First-principles data

According to r2SCAN, a Ga atom (bonded to 5 O; 3.07 Å from the defect) at interstitial H (charge +1; as a hydroxyl; nearest metals Ga at 2.4 Å, Ga at 2.4 Å, Ga at 2.8 Å, Ga at 3.0 Å and Ga at 3.1 Å) in amorphous Ga-Zn oxide (Ga:Zn = 5:1) (remark: not checked against measurements; a learned potential made the glass; without the cell's charged background, about 0.2 eV higher per unit of positive charge; with the core hole its sign may differ) has a Ga 1s binding energy shift in the initial-state approximation, relative to the Ga mean in the pristine film of 0.08 eV and a Ga 1s binding energy shift without final-state effects, relative to the same atom in the absence of the defect of 0.24 eV.

According to transition-state theory on HSE06-D3(BJ)//r2SCAN+rVV10, the etch step (*Ge)2GeI2 → the surface without it + GeI2(g) (GeI2 leaving; once the site has reacted with 1 HI) on H-terminated Ge(111) with one H per top-layer Ge atom (1.25 nm² supercell) (remark: r2SCAN+rVV10 missed its lab check on barriers; the products lie above the transition state; the saddle may be that of another motion) has a log10 of the barrier-crossing rate constant in s⁻¹ at 25 °C of -12.1, a log10 of the barrier-crossing rate constant in s⁻¹ at 250 °C of -0.9 and a log10 of the barrier-crossing rate constant in s⁻¹ at 600 °C of 5.1.

At the RPBE level, diffusion of Ru along the Rh(111)–α-Al₂O₃(0001) coincidence boundary, Al₂O₃ being Al-terminated (near-coincidence 3:1 cell, rotated through 30°, Al₂O₃ layer under -2.2% and -2.2% in-plane strain) (remark: the same calculation in r2SCAN missed its lab check; an idealized interface; not relaxed in its magnetic state; the cell's two interfaces act on each other across the thin layer) shows a migration barrier of the Ru_Rh–V_Rh complex in the [1̄01] direction of 2.01 eV and a migration barrier of the Ru_Rh–V_Rh complex in the [12̄1] direction of 2.01 eV.

At the LAK on r2SCAN geometries level, an O atom (bonded to 1 In and 4 Zn; 3.24 Å from the defect) at interstitial H (charge +1; as a hydroxyl; nearest metals Zn at 2.3 Å, Zn at 2.4 Å, In at 2.5 Å, In at 2.7 Å and Zn at 2.9 Å) in amorphous In-Zn-O with In:Zn = 1:5 (remark: such values missed their lab check; a learned potential made the glass; the sign means little, as η is near 1) shows a ¹⁷O QCC (C_Q) of -2.73 MHz.

According to harmonic transition-state theory on r2SCAN+rVV10//rev-vdW-DF2, the reaction NH3* → NH2* + H* on Mo(321) precovered with 1.8 acac per nm² (1.67 nm² cell, acac: acetylacetonate) (remark: the same calculation in rev-vdW-DF2 missed its lab check on clean surfaces' barriers; the layer has a lower arrangement that the search missed; any barrier to entering the layer is left out) has a common logarithm of the reaction probability per surface collision from the gas phase at 300 °C, layer blocking not included of 0.0.

At the rev-vdW-DF2 level, an ordered monolayer of the amine C6H7N (R-NH2 → RNH2*, R = phenyl) on bare AlN(10-10) (2.59 molecules per nm², 2 per cell) (remark: protons moved, so the layer isn't quite the equation's product) shows a ⟨N_bonds⟩ (molecule–surface) of 2 per molecule, an average N–Al bond length (molecule–surface) of 1.92 Å and an average C–Al bond length (molecule–surface) of 2.31 Å.

At the rev-vdW-DF2 level, Sc(Me-amd)3 adsorbed on Sc/Si-terminated ScSi(010) (axes c < a < b) (Me-amd: N,N'-dimethylacetamidinate) (remark: this method missed its lab check on binding energies) shows a harmonic Gibbs free energy of adsorption at 10 Pa and 200 °C of -2.15 eV, a harmonic Gibbs free energy of adsorption at 10 Pa and 300 °C of -1.76 eV and a harmonic Gibbs free energy of adsorption at 10 Pa and 400 °C of -1.37 eV.

At the r2SCAN level, an O atom (bonded to 3 In and 1 Zn; 3.25 Å from the defect) at an O vacancy holding two H (charge 0; as two H on metals; the missing O was bonded to 2 In and 1 Ga; nearest metals In at 1.8 Å, In at 2.1 Å, Ga at 2.9 Å, In at 3.2 Å and In at 3.5 Å) in amorphous mixed oxide of indium, gallium and zinc in the atomic proportions 10:1:1 (remark: such values missed their lab check; a learned potential made the glass) shows a ¹⁷O QCC (C_Q) of -1.90 MHz and an asymmetry ηQ of the quadrupole coupling tensor of 0.47.

According to HSE06, an yttrium atom occupying a hafnium lattice site in HfSiO₄ (I4₁/amd) (charge 0, spin 1/2, about C1 symmetry, nucleus: Si with 4 O at 1.61 to 1.66 Å, 2.91 Å from the atom with the most spin) (remark: the defect's images may have set the spin's place; the isotropic part lacks core polarization) has a ²⁹Si isotropic hyperfine coupling constant of 12.8 MHz and a ²⁹Si anisotropic hyperfine parameter b (with A∥ = a + 2b) of -0.55 MHz.

At the rev-vdW-DF2 level, the band of the umbrella of CH3 bonded to O (one mode per cell) at the reacting site before the step OMe* + H* → MeOH (earlier: MeOH dissociates at a bond to H) on bare iridium (111) substrate (1.0 nm² surface cell) (remark: such values missed their lab check in r2SCAN+rVV10) shows an ω_harm of 1373 cm-1.

According to ωB97M-V//r2SCAN+rVV10, the reaction Al* + 3 F* + 2 NMe3(g) → Al vacancy + AlF3(NMe3)2(g) at a top Al atom (originally bonded to 3 F and 3 O) on fluorinated α-Al2O3(0001), with 10.2 F per nm² (in a rebuilt form of the surface, 1.37 nm² cell) (remark: not checked against measurements; the surface has many rebuilt forms, and lower ones may exist) has an overall energy of reaction per atom etched of 1.54 eV.

According to r2SCAN ΔSCF, a W atom (bonded to 1 H at 1.84 Å and 11 W at 2.67 to 3.19 Å; bonded to the added H; 3.2 Å into the electrode from the electrode's outer plane that the polarization points away from) at interstitial H (3.1 Å into the electrode from the electrode's outer plane that the polarization points away from) in a stack of W(001)/orthorhombic Hf₀.₅Zr₀.₅O₂/W(001) stack with 6.0 extra O atoms per nm² (remark: atoms' shifts narrowly missed their lab check; one small model of the interface; the stack has a lower, rebuilt form) has a W 4f7/2 core-electron binding energy (CEBE) from the Fermi level, with one-line calibration to experiment of 31.03 eV and a W 4f XPS peak shift on the binding-energy scale, measured from the mean position inside the defect-free electrode of 0.05 eV.

At the r2SCAN+rVV10 with HSE06 band edges level, a vanadium atom occupying a germanium lattice site in ordered GeSe₀.₇₅S₀.₂₅ (P1̄) (ordered alloy, Wyckoff position 2i, coordination 1 S + 2 Se, d_avg = 2.53 Å, Δμ = 0 relative to the pure elements) (remark: not checked against measurements) shows a formation energy ΔEf with the Fermi level at the center of the bandgap of -0.85 eV and a most stable charge state with the Fermi level at midgap of 0.00 e.

At the r2SCAN level, a pair made of a lithium interstitial and a copper atom occupying a zinc lattice site in zincite (ZnO) (charge 0, Cs symmetry, local vibrational mode: the 5th highest of 7, mainly a stretch of O-Li, in a phonon gap) (remark: its lab check passed, but had no case like this) shows a harmonic vibrational wavenumber of 361 cm-1, a harmonic mode frequency ω (defect Li as ⁶Li instead of ⁷Li) of 365 cm-1 and an ω_harm (¹⁶O→¹⁸O, one O at 2.13 Å from defect Li) of 354 cm-1.

According to rev-vdW-DF2, an ordered monolayer of C6H6O (R-OH → RO* + H*, R = phenyl, H* on a surface anion) on unpassivated (110) face of rutile-structured GeO₂ (4.2 molecules/nm², 3 per cell) (remark: this kind of calculation missed its lab check; sensitive to the slab's thickness; protons moved, so the layer isn't quite the equation's product) has a coating thickness t (highest atom of the surface before coating to highest atom of the monolayer, H ignored) of 4.3 Å.

At the HSE06 ΔSCF on r2SCAN+rVV10 geometries level, a C atom (bonded to H and 2 C; one of 4 alike) of intact adsorbed HfCp(NMe2)3 on bare β-Ga2O3(010) (coverage 0.73 per nm²) (remark: not checked against measurements; the surface is metastable, as it has a lower form; partly dissociated, with a bond stretched by over 18%; a bond of the surface opens) shows a C 1s XPS chemical shift vs. C bonded to H, 2 C and Hf in the free HfCp(NMe2)3 molecule of -0.68 eV.